## Re₂Be₃Si (space group P6₃/mmc)
r²SCAN results
net magnetization: 0.00 Bohr magnetons per atom

## Cs₂Os₂Mo₆O₂₇ (space group P-3)
r2SCAN+U results
net magnetization: 0.00 Bohr magnetons per atom